First-principles data

freestanding ZrO$_{2}$ membrane with (112) faces and 8 cation layers, derived from the tetragonal P42/nmc polymorph, indexed on a 3.6 × 3.6 × 5.2 Å cell, with 1 × (O replaced by 2 Cl) on each face per 37 Å² cell; r2SCAN on r2SCAN+rVV10 geometries (remark: not checked against measurements; the bare film is only metastable; it may have no barrier to the lower form; only metastable); ΔE$_{rxn}$ per O exchanged for 2 Cl (clean-slab reference, HCl consumed, H$_{2}$O formed, negative if favored): -2.601 eV
a free-standing (100) film of 6 cation layers cut from polar orthorhombic (Pca21) Hf0.5Zr0.5O2, polar axis c, Hf and Zr in alternate planes, with 2 HF taken up on each face per 26 Å² cell; LDA on r2SCAN+rVV10 geometries (remark: not checked against measurements; the bare film is only metastable); E$_{ads}$ per HF on the clean slab (negative if exothermic): -2.290 eV
isolated slab with 6 metal-atom layers built from bulk ferroelectric Pca21 HfO$_{2}$ in the (010) orientation, polar axis c, with 1 × (3 O replaced by 2 N) on each face per 26 Å² cell; HSE06 on r2SCAN+rVV10 geometries (remark: not checked against measurements; the bare film is only metastable); ΔE$_{rxn}$ for the bare film reacting with NH$_{3}$ to release H$_{2}$O, per 3 O exchanged for 2 N (negative = exothermic): 4.537 eV; shift in bulk-based ionization potential from the bare-slab value (averaged over both surfaces): -0.31 eV